Simulation summary

Q: What does r2SCAN+U give for AlMo2B3O9 [P-3c1, #165]?
A: The K0 is 204 GPa.

Task: estimate the r²SCAN result for Fe6NbTi3Sb4 [Cmm2, #35].
Answer: K0 129 GPa